Simulation summary

With HSE06 ΔSCF on r²SCAN+rVV10 geometries, we obtain for a C atom (in C2H5Cl3W; bonded to 2 H, C and W) of the adsorbed product of the step O-WCl4* + BEt3 → O-WEtCl3* + BEt2Cl (earlier: WCl5 binds at O-H and loses Cl as HCl) on α-cristobalite SiO2(101) surface with 4.9 single silanol groups per nm² (θ = 0.61 nm⁻²) (remark: not checked against measurements; the product may have lower forms) a core-level C 1s binding-energy shift (relative to C bonded to 3 H and C in gaseous BEt3) of -0.43 eV.
With DFT (PBEsol), we obtain for Ga-doped rutile TiO2 with 2 Ga replacing Ti and 1 O vacancy per 8 formula units (lowest-energy configuration found, (110) film coherently strained to SnO2, space group P1) (remark: not checked against measurements; for one orientation of the dopants; the film keeps a shear from its dopants' order) an in-plane epitaxial strain applied through basal lattice constant a (positive for tension) of 3.81 % and an in-plane film strain due to the mismatch in c (positive if tensile) of 8.21 %.
With RPBE//r²SCAN+rVV10, we obtain for a neutral Mg atom on In's site in unpassivated clean InAs(110) surface (A = 1.57 nm² per surface cell) (remark: r2SCAN+rVV10 missed its lab check) a surface segregation energy from the 6th atomic layer, negative if favorable of 0.31 eV, an energy change on moving the atom from the sixth layer to the second layer of 0.07 eV, a total-energy difference E_3rd layer − E_6th layer of 0.04 eV and an E_seg, 6th → 4th layer (negative if favorable) of 0.00 eV.
Calculations on a surface Co atom (bonded to 9 Co, and to C and Ga of the adsorbate; 0.2 Å above the adsorbate-free surface's top heavy atom) beside intact adsorbed GaMe3 on bare Co(0001) (coverage 1.19 per nm²) with r²SCAN ΔSCF on r²SCAN+rVV10 geometries (remark: its lab check passed, but had no case like this; its calibration, in a metal, may not carry over; at best metastable, as a reacted form is lower; about the mean of a spin-split line) yield a Co 2p3/2 binding energy (referenced to the Fermi level, calibrated to one measured line) of 778.29 eV.
With r²SCAN+rVV10, we obtain for a surface Si atom (bonded to 3 Si, and to Ni of the adsorbate; level with the adsorbate-free surface's top heavy atom) beside the adsorbed product of the step Si-H* + Ni(iPr-amd)2 → Si-Ni(iPr-amd)* + HiPr-amd (iPr-amd = N,N'-diisopropylacetamidinato) on Si(100)-(2×1):H with H–Si–Si–H dimers (θ = 0.85 nm⁻²) (remark: the product may have lower forms) a smallest bonded Si–Si distance of 2.32 angstrom, a d_max(Si–Si) of 2.35 angstrom and a Si(surface)-Ni(adsorbate) bond distance of 2.25 angstrom.
With rev-vdW-DF2, we obtain for Cu(hfac)(vtms) adsorbed on Al-terminated θ-CuAl2(001) precovered with 1.6 hfac per nm² (1.83 nm² cell, hfac: hexafluoroacetylacetonate, vtms: vinyltrimethylsilane, SiC5H12) (remark: the surface itself rearranges; the layer rearranges into a higher form than its reference, and a lower one may exist) a shortest Cu-Al distance (adsorbate Cu, surface Al) of 2.45 angstrom, a shortest O-Al distance (adsorbate O, surface Al) of 1.78 angstrom, a shortest C-Al distance (adsorbate C, surface Al) of 2.16 angstrom, a maximum Cu–C bond distance in the adsorbate of 2.15 angstrom, a longest intra-adsorbate C-C bond length of 1.53 angstrom and a maximum C–Si bond distance in the adsorbate of 1.90 angstrom.
Calculations on a single interstitial V atom in a-Mo2C (geometry-optimized from the largest cavities, site average) with RPBE on r²SCAN geometries (remark: the same calculation in r2SCAN missed its lab check; a learned potential made the glass; single hops understate the barrier to diffusion) yield a minimum single-hop barrier of 2.00 eV and a solution energy at the saddle point of the lowest-barrier hop, relative to bulk V of 2.08 eV.
Calculations on a P atom (bonded to 3 Cl) of intact adsorbed PCl3 on (-111)-oriented monoclinic HfO2 after surface hydroxylation (2.3 × 10¹⁴ terminal and 2.3 × 10¹⁴ bridging OH groups/cm²) (θ = 0.76 nm⁻²) with r²SCAN ΔSCF on r²SCAN+rVV10 geometries (remark: not checked against measurements; at best metastable, as a reacted form is lower; less sure, as electrons probably drifted into a level that the hole pulls down) yield a P 2p3/2 core-level shift with respect to P bound to 3 Cl atoms in gaseous PCl3 of -1.03 eV and a P 2p3/2 final-state shift (screening part only) vs. P bonded to 3 Cl in PCl3(g) of -1.45 eV.
With DFT (PBEsol), we obtain for a perovskite (CaTiO3)_8 cell with La occupying 1 and Na occupying 1 of the Ca positions (lowest-energy configuration found, zero stress, space group Pm) (remark: not checked against measurements) a calculated electronic band gap of 2.43 eV.
Calculations on the reaction 1/2 F2(g) → F(surface) on F/Au(111) with 1.1 F atoms nm⁻² adsorbed on the originally clean surface (surface area of 0.87 nm² per cell) with r²SCAN+rVV10 (remark: this method missed its lab check) yield a mean ΔE_rxn from zero up to this coverage of -2.04 eV.
With HSE06 hybrid DFT, we obtain for a native O interstitial neighboring a H interstitial in bixbyite indium sesquioxide in Ia-3 (total magnetization (μB): 0 for q = +1, 1 for q = 0, metastable minimum for q = +1) (remark: a lower electronic state was found; one charge is never the lowest (negative U); one vibration describes it poorly; from an extrapolated curve; such barriers missed their lab check, and real ones can be far lower) an electron capture barrier from Marcus theory (initial charge state +1) of 0.44 eV.
Calculations on an O atom (of a hydroxyl; neighbours Ga at 1.93 Å (which has 4 O), Zn at 2.13 Å (4 O), Zn at 2.19 Å (4 O); H at 0.993 Å; 0.99 Å from the defect) at interstitial H (charge +1; as a hydroxyl; nearest metals Zn at 2.4 Å, Ga at 2.5 Å, Zn at 2.6 Å, Ga at 2.6 Å and Zn at 2.8 Å) in amorphous GaZnO_x (Ga/Zn = 1/5) with r2SCAN meta-GGA (remark: not checked against measurements; a learned potential made the glass; without the cell's charged background, about 0.2 eV higher per unit of positive charge; with the core hole its sign may differ) yield an initial-state oxygen 1s core-electron binding energy minus its mean value in the film without defects of 1.54 eV and an initial-state ΔBE(O 1s) vs. the same atom without the defect of 1.82 eV.
Calculations on the ligand transfer F* + Al(C2H5)3 → C2H5* + AlF(C2H5)2, which hands C2H5 to a top Al atom (originally bonded to 5 F) on α-AlF3(01-12) at its fivefold site (1.92 nm² cell) with HSE06-D3(BJ)//r²SCAN+rVV10 (remark: r2SCAN+rVV10 missed its lab check on barriers; a higher saddle may lie on the way; a lower path may exist; a more strongly bound state lies off this path; the product has a lower form) yield a largest cumulative energy rise from any state to a later one on the reaction and desorption pathway of 3.15 eV.
Calculations on the removal of one surface atom as Ge(g) on Ge(111)–H (one H per surface Ge) after uptake of 0.8 O per nm² (surface area of 1.25 nm² per cell) with r²SCAN+rVV10 (remark: not checked against measurements; an upper bound) yield a ΔE_removal at the most favorable site found, with any ligands drawn from the surface of 6.00 eV.
With LAK with a full core hole on r²SCAN geometries, we obtain for an O atom (neighbours Zn at 1.89 Å (which has 4 O), Zn at 2.01 Å (4 O), Zn at 2.02 Å (4 O), In at 2.31 Å (5 O); 3.3 Å from the defect) at an O vacancy (charge +2; the missing O was bonded to 2 In and 2 Zn; nearest metals In at 2.1 Å, Zn at 2.4 Å, In at 2.5 Å, Zn at 2.7 Å and Zn at 2.9 Å) in a-In–Ga–Zn–O with cation ratio In:Ga:Zn = 5:1:3 (convolved with a 1 eV broadening function, energies calibrated on the observed peak of ZnO) (remark: such values missed their lab check; a learned potential made the glass; includes a lasting rearrangement of the glass) an O K-edge absorption onset at a cross section of 0.25 Mb of 531.55 eV, an absorption-weighted mean photon energy ⟨E⟩ at the O K edge from 528 to 548 eV of 538.50 eV, a 1st peak energy in O K-XANES (of 3 peaks) of 533.5 eV, an E_peak (O K-edge XAS, 2nd of 3 peaks) of 536.8 eV and an oxygen K-edge NEXAFS peak position (3rd peak out of 3) of 541.5 eV.
With BEEF-vdW on rev-vdW-DF2 geometries, we obtain for an ordered monolayer of the alcohol C10H5F17O (R-OH → RO* + ½ H2, R = 1H,1H,2H,2H-perfluorodecyl) on bare Al(111) surface (3.63 × 10¹⁴ molecules/cm², 1 per cell) (remark: this kind of calculation missed its lab check; such changes were mostly too negative; a thicker slab binds a little more weakly) a change in work function after coating (Δφ) of 0.18 eV.
With HSE06 on r²SCAN+rVV10 geometries, we obtain for rs-AlN with 25 cation% Be and 25 cation% Zr (fully relaxed, single Al24Be12Zr12N48 SQS) (remark: this method missed its lab check) a calculated electronic band gap (counting any defect levels) of 2.76 eV.
Calculations on a single Nb adatom on monolayer MoTe2 with r²SCAN+rVV10 (remark: this method missed its lab check on barriers; the adatom is metastable, as it's lower once it enters or rearranges the surface; the program warned about an electronic state) yield a surface migration energy by the hopping mechanism, easiest direction of 0.524 eV.
With DFT (PBEsol), we obtain for antipolar orthorhombic (Pbca) HfO2 with La on 12.5% of the cation sites and compensating vacancies on 3.12% of the O sites, the dopants filling adjacent cation planes in turn normal to the polar phase's b axis (σ = 0, Hf28La4O62 supercell) (remark: not checked against measurements) a total energy difference with respect to the polar Pca2_1 polymorph of -10.6 meV per formula unit.
Calculations on an O atom (bonded to 1 In, 1 Ga and 1 Zn at 1.85 to 2.04 Å) in amorphous In-Ga-Zn oxide (In:Ga:Zn = 1:2:1) (defect-free, quenched sample 5) with LAK on r²SCAN geometries (remark: such values missed their lab check; a learned potential made the glass) yield a ¹⁷O quadrupole coupling C_Q (eQV_zz/h) of 4.24 MHz.
Calculations on Ta–O bond cleavage in TaO(OH)2-OTaO(OH)2 (a cluster model of Ta2O5) by HF2⁻ in aqueous solution (with 4 more explicit water molecules and 1 mol dm⁻³ etchant, entering group attaches to the metal first, not the most favourable route found) with ωB97M-V/SMD//B3LYP-D4 (remark: this method missed its lab check; rough, as a constrained structure stands in for a saddle; the metal has fewer neighbors than in many solids, so may react far more easily than its film; the metal may hold too few waters; ωB97M-V's barriers on metals are below measured ones; forms with a further bridge, which can be much lower, were left out) yield a ΔG‡(25 °C, largest rise from reactants or any earlier minimum) of 66.7 kJ mol⁻¹.
Calculations on Sn-substituted GaP (F-43m, Ga-site dopant fraction 6.25%, dopant concentration 1.5×10²¹ cm⁻³) (periodic charge-neutral doping, pristine r2SCAN lattice constants, SOC not included) with LAK on r²SCAN geometries (remark: not checked against measurements) yield a host-core-aligned shift of the valence band maximum (VBM) with doping of -0.072 eV, a spectral weight PKm(k) of the valence band edge state of 99 %, a Sn contribution to the valence band maximum of 1.5 %, a CBM energy of the doped crystal relative to the pristine CBM, after alignment at the host cores of -0.135 eV, a CBM spectral weight of 93 % and a percentage contribution of tin to the conduction band minimum (CBM) of 11 %.
With HSE06 hybrid DFT, we obtain for Al on Y's site in cubic Y2O3 in Ia-3 (charge +2, spin 1, on the Y site with 6 O at a mean 2.28 Å, about C2 symmetry, nucleus: O with 3 Y at 2.24 to 2.34 Å, with the most spin, mean of 2 alike) a principal component of A(¹⁷O) with the smallest absolute value of 39.1 MHz, a ¹⁷O HFC principal value Aii (second largest in magnitude) of 39.8 MHz, a largest-magnitude principal value of the ¹⁷O hyperfine tensor of -142 MHz and a core correction A1c to the ¹⁷O Fermi-contact hyperfine coupling of 51.5 MHz.
With LDA on r²SCAN+rVV10 geometries, we obtain for a free-standing (100) slab of polar orthorhombic (Pca21) ZrO2 with 6 cation layers (polar axis c, 1×2 cell, bare, 1 Al for Zr and 1 F for O per 51 Å² cell, dopants in the outermost cation layer) (remark: the same calculation in r2SCAN+rVV10 missed its lab check; the doped film is only metastable; the doped film is only metastable with the dopants in the middle) an Al segregation energy with respect to the middle of the slab (negative values favor segregation) of -1.502 eV per Al.
Calculations on the As vacancy neighboring an O dopant on an As site in GaAs (gallium(III) arsenide) (overall spin moment 0 μB when the defect charge is 0, 1 μB when it is -1) with HSE06 hybrid DFT (remark: one charge is never the lowest (negative U); the same atoms are lower as another defect; such values missed their lab check) yield an emission linewidth at 0 K for hole capture by the -1 charge state of 0.16 eV.
With PBEsol (partly with r²SCAN force constants) + T-matrix and Boltzmann transport, we obtain for a Cu interstitial in MgO (magnesia) (charge state +2, 1 unpaired electron, free-carrier scattering neglected, defect concentration 1 × 10²⁰ cm⁻³) (remark: the same calculation in r2SCAN missed its lab check on dopants that give free carriers; the defect's scattering is probably a little low; leaves out scattering by the defect's spin or reorientation; may not be converged in the phonon mesh; rough, as an atom is too loosely held to be harmonic; sensitive to a small gap between the defect's levels) a phonon thermal conductivity at 200 K of 37.4 W/mK, a phonon thermal conductivity at 400 K of 24.6 W/mK and a phonon thermal conductivity at 600 K of 17.6 W/mK.
Calculations on the first intermediate in the aqueous cleavage of the Si-H bond of Si(SiH3)2(OH)-H (a cluster model of silicon) by water (helped by NH3) (3 further explicit waters, etchant at 1 mol/L, associative path; at this point: adduct) with B3LYP-D4/C-PCM yield a silicon–hydrogen separation along the bond to the leaving group of 1.487 angstrom.
With rev-vdW-DF2 with HSE06 band edges, we obtain for Pt on In's site in InAlP2 in P-4m2 (with the pure elements as reservoirs) (remark: not checked against measurements) a formation energy with the Fermi level at midgap of 1.35 eV and a thermodynamically stable charge state at EF = E_VBM + Eg/2 of 0.00 e.
With harmonic transition-state theory on r²SCAN+rVV10//rev-vdW-DF2, we obtain for the reaction AlH(CH3)2* → AlH(CH3)* + CH3* on Al-terminated Al3Ta(110) whose surface already holds 8.6 CH3O per nm² (in-plane cell area 1.4 nm²) (remark: the same calculation in rev-vdW-DF2 missed its lab check on clean surfaces' barriers; the layer has a lower arrangement that the search missed; the surface itself rearranges; the layer rearranges into a higher form than its reference, and a lower one may exist; only an estimate, as no saddle converged) a common logarithm of the reaction probability per surface collision from the gas phase at 300 °C, layer blocking not included of -12.3.
With optB88-vdW//rev-vdW-DF2, we obtain for CH2OH on (111)-oriented rhodium with a preadsorbed MeCp density of 1.9 × 10¹⁴ cm⁻² (in-plane cell area 1.57 nm²) (remark: the same calculation in rev-vdW-DF2 missed its lab check on clean surfaces) a formation energy relative to CH4(g), H2O(g) and H2(g) of 0.96 eV.
Calculations on an O dopant on a N site neighboring a Hf dopant on an Al site in AlN (aluminum nitride) (charge -1, spin 1/2, about Cs symmetry, nucleus: Al with 4 N at 1.88 to 1.89 Å, 5.32 Å from the atom with the most spin, mean of 2 alike) with HSE06 hybrid DFT (remark: the isotropic part lacks core polarization) yield an isotropic ²⁷Al HFCC of 19.2 MHz and a ²⁷Al anisotropic hyperfine constant b (A∥ = a + 2b) of 1.25 MHz.
With rev-vdW-DF2, we obtain for an ordered monolayer of the carboxylic acid C13H26O2 (R-COOH → RCOO* + ½ H2, R = dodecyl) on bare Nb(110) (5.21 molecules per nm², 2 per cell) (remark: a carboxylate has bent over, and binds through its carbon too) a gauche defect count of the molecular tails of 0 per cell, a mean number of surface anchoring bonds of 8 per molecule, an average O–Nb bond length (molecule–surface) of 2.21 angstrom and an average C–Nb bond length (molecule–surface) of 2.50 angstrom.